DFT results

Within DFT-LDA, Mg6Pd5Sn [C2/m] is found to have a density of electronic states g(E) within roughly 0.4 eV on either side of the Fermi level of 0.348 states/eV per atom.

Within MS0, a substitutional hafnium atom in fcc Co (1 out of 27) is found to have a density of electronic states g(E) within roughly 0.4 eV on either side of the Fermi level of 0.661 states/eV per atom, a spin polarization near E_F of -39.60 %, a net magnetic moment of the simulation cell (spin only) of 42.67 μ_B and a largest single-site spin moment (m_max) of 1.715 μ_B.

A neutral Sr vacancy (site 1 of 2) in Sr3Ta2TiO9 [P-3m1] (45-atom cell) was studied in DFT (PBEsol), where its density of electronic states g(E) within roughly 0.4 eV on either side of the Fermi level equals 0.198 states/eV per atom.

Within DFT (PBEsol), a neutral hydrogen interstitial in Cu6InO8Cl [#225] (32-atom simulation cell) is found to have a density of electronic states g(E) within roughly 0.4 eV on either side of the Fermi level of 0.449 states/eV per atom.

Mn2IrO4 [#65] was studied in vdW-DF-cx, where its density of electronic states g(E) within roughly 0.4 eV on either side of the Fermi level equals 0.280 states/eV per atom, its spin polarization near E_F equals 62.54 % and its largest single-site spin moment (m_max) equals 4.030 μ_B.

Within DFT (PBEsol), Fe substituting for Cu in NiCu2Sn4 [R-3m] (1 in 8) is found to have a density of electronic states g(E) within roughly 0.4 eV on either side of the Fermi level of 0.453 states/eV per atom, a spin polarization near E_F of -8.96 %, a net magnetic moment of the simulation cell (spin only) of 1.135 μ_B and a largest single-site spin moment (m_max) of 1.279 μ_B.

Within HISS, S substituting for Se (next to 4 Ca and 2 Y) in CaYSe2 [P4/mmm] (25% S) is found to have a density of electronic states g(E) within roughly 0.4 eV on either side of the Fermi level of 0.253 states/eV per atom.

Within r2SCAN meta-GGA, a neutral missing gold atom (site 1 of 5) in Au14AgAl [#123] (32-atom simulation cell) is found to have a density of electronic states g(E) within roughly 0.4 eV on either side of the Fermi level of 0.285 states/eV per atom.